Simulation summary

Crystal  Theory  Remark  E_a relative to separately adsorbed reactants [eV]
the reaction cyclo[C(C(C)(CH3))CHCHC(CH2)CHCH]* + O* → cyclo[C(C(C)(CH3))CHCHC(CH)CHCH]* + OH* on Ru(10-11)  optB88-vdW//rev-vdW-DF2  the same calculation in rev-vdW-DF2 missed its lab check  1.40
reaction MoCp2Cl2* + Al* → MoCp2Cl* + AlCl* on Mo(110)  optB88-vdW//rev-vdW-DF2  the same calculation in rev-vdW-DF2 missed its lab check; further bonds break past the saddle  0.13